Task: estimate the DFT-HSE06 result for Ca₂La₂O₅ (space group Cmce).
Answer: magnetic moment 0.00 μB per atom

Task: estimate the r²SCAN+rVV10 result for Ga₃S (space group R3̄m).
Answer: magnetic moment 0.00 μB per atom

Q: What does r²SCAN+rVV10 give for LiAsF₆·3H₂O (space group P6₃mc)?
A: The magnetic moment is 0.00 μB per atom.

Task: estimate the DFT-r2SCAN result for Sr3In2P4 (space group Pnnm).
Answer: magnetic moment 0.00 μB per atom